DFT (r2SCAN) predicts that the (101) facet of VO<sub>2</sub>(R) (outermost layer O, subsurface V) has a moment within spheres of topmost atoms (V) of 0.41 μB.